Calculated properties

tetragonal NaCl2 (I4/mmm, No. 139) was studied in HSE06 (remark: without LO-TO splitting), where its maximum zone-center phonon frequency (no LO-TO splitting) equals 531 cm⁻¹.
Within HSE06, rhombohedral CaMgSe2 (R3m, No. 160) is found to have a theoretical Eg of 3.08 eV.
orthorhombic TiNi2 (Cmcm, No. 63) was studied in r2SCAN+rVV10, where its density of electronic states g(E) within roughly 0.4 eV on either side of the Fermi level equals 0.787 states/eV per atom.
Within HSE06, hexagonal GdCuO2 (P6_3/mmc, No. 194) ((0001)-plane biaxial strain: -3%) is found to have a magnetization M of 1.75 μ_B/atom.